O vacancy near the interface between amorphous HfO₂ and monolayer WSe₂, HfO₂ on top, at a depth of 3.5 Å in amorphous HfO₂ from interface 2, 4-fold coordinated by Hf by TASK (remark: one site in one model; one charge is only metastable; a lower structure may be missing; the same calculation in HSE06 missed its lab check) → (+2/0) charge transition level above the VBM of monolayer WSe₂ 1.99 eV